Ar at the Σ13 (431) symmetric tilt grain boundary about [-111] in bcc Mo, one solute atom per 1.01 nm² by r2SCAN (remark: this method missed its lab check) -> segregation energy at the most stable site, relative to a substitutional site in bulk Mo (negative = favorable segregation) -1.92 eV
Ta at the coincidence interface of Mo(110) with Ti(0001), substituting for Mo 3.3 Å from the interface plane, one solute atom per 1.05 nm², matched at 15:14 surface cells, rotated by 0.4°, Ti strained by 1.4% and -0.6% by r2SCAN (remark: not checked against measurements; an idealized interface, with no sites tried inside the Ti; the partner has distorted) -> impurity segregation energy with respect to the substitutional position in bulk Mo (negative = attractive) 0.12 eV
interfacial Mg in the Mo(110)/Ta-TaN(0001) coincidence interface (Ta-terminated TaN, WC structure type), one solute atom per 1.05 nm², matched at 15:14 surface cells, rotated by 0.4°, TaN strained by 1.4% and -0.7% by PBEsol (remark: not checked against measurements; an idealized interface, with no sites tried inside the TaN) -> segregation energy at the most stable site, relative to a substitutional site in bulk Mo (negative = favorable segregation) -0.01 eV
Zr at the coincidence interface of Mo(110) with two sheets of graphene, one solute atom per 1.12 nm², matched at 16:22 surface cells, rotated by 6.2°, graphene strained by -0.1% and -2.6% by rev-vdW-DF2 (remark: not checked against measurements; an idealized interface, with no sites tried inside the graphene) -> segregation energy at the most stable site, relative to a substitutional site in bulk Mo (negative = favorable segregation) -1.64 eV